Computed values

Task: estimate the SCAN+rVV10 result for AgIn [P6_3/mmc, no. 194].
Answer: density of states within about 0.2 eV of the Fermi level 0.402 states/eV per atom and mean Fermi velocity 10.90 10⁵ m/s

Task: estimate the optB88-vdW result for LiScRhSb [F-43m, no. 216] (remark: without LO-TO splitting).
Answer: highest zone-center phonon frequency 361 cm-1

Q: What does HSE06 give for PbGe2S2Se [Cmc21]?
A: The calculated band gap is 1.69 eV.

Task: estimate the r2SCAN result for C49 hafnium digermanide (-4.5% (010) biaxial strain, out-of-plane dimension fixed).
Answer: mean distance to the nearest neighbour 2.564 Å, shortest distance from Ge to its first shell of neighbours 2.495 Å and longest distance from Ge to its first shell of neighbours 2.801 Å